When aqueous [Ru(C6H4O2)2(OH)(H2O)]²⁻ (octahedral, doublet, ligand bound by 4 phenolic O; ligand, in any protonation state: catecholate) is calculated with ωB97M-V/SMD//B3LYP-D4 with no outer waters, the lowest Wiberg bond order from Ru to the ligand's phenolic O is 0.41, the highest Wiberg bond order from Ru to the ligand's phenolic O is 0.44, the Wiberg bond order from Ru to hydroxide is 0.59 and the Wiberg bond order from Ru to water is 0.23.